compound & symmetry & functional & G_H [GPa] & modulus of elasticity (Hill average) [GPa] & C11 [GPa] & C12 [GPa] & C44 [GPa] & Poisson's ratio (Hill) \\
\hline
cubic BaMoS3 & Pm-3m, No. 221 & PET-MAD-S 1.6 (machine-learned potential) & 42.27 & 110.3 & 176.5 & 52.70 & 32.60 & 0.304 \\